With DFT-LDA, we obtain for orthorhombic KPbIClBr in Pmmm an average electron effective mass of 0.12 m_0. Calculations on tetragonal KLaSn₂O₆ in P4/mmm (ε_biax = +0.5% in the (001) plane) with DFT (PBE) yield an average electron effective mass of 0.19 m_0.